Simulation summary

| crystal | symmetry | case | method | result |
|---|---|---|---|---|
| Al7BN8 | Cm | C on B's site, an ordered alloy | DFT (r2SCAN) | minimum C–N interatomic distance in charge state -2 1.53 Å; carbon displacement from the lattice site in the -2 charge state 0.92 Å |
| Al7 Ga1 N8 | Cm | C-on-Al substitution, ordered alloy, Wyckoff position 4b, coordinated by 4 N at an average distance of 1.89 Å | DD-RSH-CAM | minimum C–N interatomic distance in charge state -3 1.28 Å; carbon displacement from the lattice site in the -3 charge state 1.81 Å |